When orthorhombic Br3ClCs2Yb (Immm) is calculated with LAK, the E_mix (ref. Cs2YbCl4 and Cs2YbBr4, both I4/mmm) is -14.6 meV/atom.